Task: estimate the PBEsol on HSE06 geometries result for a Se–H defect pair (Se$_\text{As}$–H$_\text{i}$) in gallium arsenide (charge +1, spin 1/2, about C3v symmetry, nucleus: As with 4 Ga at 2.44 to 2.45 Å, 8.56 Å from the atom with the most spin, mean of 3 alike) (remark: this charge is never the stable one; the isotropic part lacks core polarization; in a test radical the isotropic part was over 25% off the all-electron value).
Answer: isotropic part of the ⁷⁵As hyperfine interaction 24.3 MHz and ⁷⁵As dipolar hyperfine coupling A$_{dip}$ (A∥ = A$_{iso}$ + 2A_dip) 4.64 MHz